First-principles data

RPBE//rev-vdW-DF2 gives *CCO → *C2 + *O over Ru(10-11) (remark: not checked against measurements) a reaction energy for separately adsorbed reactants and products of 0.18 eV.
PBEsol + Boltzmann transport predicts that D022 Al3Hf (TiAl3 prototype, Pearson symbol tI8) (remark: the same calculation in r2SCAN missed its lab check) has a phonon-limited electrical resistivity along a at 673 K of 23.7 micro-ohm cm, a phonon-limited electrical resistivity along c at 673 K of 25.4 micro-ohm cm and a direction-averaged phonon-limited resistivity at 673 K of 24.2 micro-ohm cm.
harmonic transition-state theory on optB88-vdW//rev-vdW-DF2 gives the reaction Co(Me-amd)2* + O* → Co(CH3NC(CH3)NCH2)(Me-amd)* + OH* on Co(0001) (Me-amd: N,N'-dimethylacetamidinate) (remark: the same calculation in rev-vdW-DF2 missed its lab check on barriers) a log₁₀(k_1/s⁻¹), forward step, per site with θ = 1 for each adsorbed reactant, T = 200 °C of 2.6, a log₁₀(k_1/s⁻¹), forward step, per site with θ = 1 for each adsorbed reactant, T = 300 °C of 4.5, a log₁₀(k_1/s⁻¹), forward step, per site with θ = 1 for each adsorbed reactant, T = 400 °C of 5.9 and a log10 of the reverse reaction rate per site in s⁻¹ at unit coverages and 300 °C of 7.2.
ωB97X-D3(BJ) predicts that gaseous thd⁺ (singlet, rearranged, cation of: the neutral radical of the 2,2,6,6-tetramethyl-3,5-heptanedionato ligand) has a q_Hirshfeld per O atom of -0.03 e.